Calculated properties

| Compound | Symmetry | System | Method | ΔE vs. the undeformed cell [meV atom⁻¹] | Average in-plane normal stress (+ tensile, − compressive) [GPa] |
|---|---|---|---|---|---|
| CsBrF6 | R-3m | +2.25% biaxial strain in the (11-20) plane, other dimensions held | r2SCAN+D4 | 1.687 | 0.604 |